Computed values

- calcium gold gallium germanide CaAu5GaGe [Imm2]: r²SCAN+SOC (remark: doubtful: it includes the strain energy of another functional's geometry) energy of mixing ΔE_mix (reference states: CaAu5Ga2 and CaAu5Ge2, both in space group Immm) -0.474 meV/atom